Computed values

* BaRh2P2 (I4/mmm): LDA density of states within about 0.2 eV of the Fermi energy 0.709 states/eV per atom
* Br₆Cs₂MnSr (Fm3̄m, cubic): r2SCAN+rVV10 cell volume per atom 35.4 Å³ per atom